1. V₂As₃ in C2/m: r²SCAN (remark: the magnetic order is undecided) magnetic moment per atom 0.50 μB per atom
2. Eu₃HSCl₅ in Cm: r2SCAN+rVV10 maximum local moment m_max 6.88 μB, J_s 0.97 T, magnetic energy difference ΔE = E_other − E_FM (lowest-energy other order) 2 meV per magnetic atom
3. Na3ScMoO5 in C2/m: r²SCAN theoretical density 4.17 g cm⁻³, decomposition energy ΔE_d (compound minus competing phases) 53 meV per atom, atomisation energy per atom 5.11 eV per atom
4. MgSiO₄H₂ in Pm: r2SCAN+D3 mean atomic volume 7.1 Å^3/atom
5. Fe₁₃Pr₆Sb in I4/mcm: r²SCAN formation energy per atom -0.13 eV per atom
6. NaCu3S2 in P21/m: r²SCAN theoretical density 3.29 g cm⁻³, decomposition energy ΔE_d (compound minus competing phases) 88 meV per atom, atomisation energy per atom 3.57 eV per atom
7. Nb₉Se in C2/m: r2SCAN+rVV10 theoretical density 8.54 g cm⁻³, decomposition energy ΔE_d (compound minus competing phases) 42 meV per atom, DOS at E_F 0.86 per eV per atom
8. FeCrBr4 in Fdd2: r2SCAN+U+rVV10 theoretical smallest direct gap 1.38 eV
9. Bi₂ScLi₃ in P3̄m1: r²SCAN mean atomic volume 21.1 Å^3/atom
10. Ni₂Ta₃C₃ in P4/nmm: r²SCAN mean atomic volume 11.3 Å^3/atom
11. NiLiF₄ in P1: r2SCAN+U magnetic moment per atom 0.00 μB per atom
12. Ga₂Ir₂Sr in I4/mmm: r²SCAN rigidity modulus 40 GPa, E 107 GPa
13. CsMgBr3 in Pm-3m: r2SCAN+rVV10 formation energy per atom -1.88 eV per atom
14. SnCsBrCl₂ perovskite in P4/mmm: r2SCAN+rVV10 theoretical density 3.79 g cm⁻³, decomposition energy ΔE_d (compound minus competing phases) 22 meV per atom, atomisation energy per atom 3.25 eV per atom
15. Ga₂Fe₂GeN₅ in C2: r²SCAN formation energy per atom -0.29 eV per atom
16. RhTaO4 in I41md: an optimally tuned hybrid (PBE-based) tuned short-range exact-exchange mixing parameter 14.7 %, spatial spread of the Wannier orbital on which the hybrid functional is tuned 1.11 Å²